Computed values

We ran r2SCAN on PbAu₂Ca₂ (P4/mbm) (ε = +2% along [110], all other strain components zero) (remark: doubtful) and found that its elastic strain energy is 2.685 meV per atom.